compound  symmetry  functional  remark  threshold energy hν for an absorption coefficient of 1 per micron [eV]
Tl4CdNb2O8  C2/m  r2SCAN with independent particles and HSE06's gap, where absorption reaches 1 per μm  0.41 eV above the gap  3.60